Computed values

Formula	Method	Spin moment at the Pd site [Bohr magnetons]
fcc Pd	optB86b-vdW	0.15